{"compound": "amorphous Co78Si12P10", "method": "DFT (r2SCAN)", "remark": "a learned potential made the glass", "density [g/cm3]": 7.975, "average number of nearest neighbors per atom": 12.2, "average distance between bonded atoms [angstrom]": 2.490, "energy of formation from the elements [eV per atom]": -0.108}
{"compound": "amorphous La0.55Hf0.45O1.03N0.46", "method": "r²SCAN+rVV10", "remark": "a learned potential made the glass", "density [g/cm3]": 7.672, "elastic modulus [GPa]": 105, "average cation coordination": 6.11, "average distance between bonded atoms [angstrom]": 2.341, "energy of formation from the elements [eV per atom]": -3.05}
{"compound": "amorphous In2O3-ZnO-HfO2 (25.8 mol% In2O3 and 23.9 mol% HfO2, balance ZnO)", "method": "r²SCAN+rVV10", "remark": "a learned potential made the glass", "density [g/cm3]": 7.057, "elastic modulus [GPa]": 108, "average cation coordination": 5.19, "average distance between bonded atoms [angstrom]": 2.086, "energy of formation from the elements [eV per atom]": -2.15}
{"compound": "amorphous Al0.5Si0.36Ca0.14O1.47N0.09", "method": "r²SCAN+rVV10", "remark": "a learned potential made the glass", "density [g/cm3]": 2.848, "elastic modulus [GPa]": 106, "average cation coordination": 4.52, "average distance between bonded atoms [angstrom]": 1.874, "energy of formation from the elements [eV per atom]": -3.03}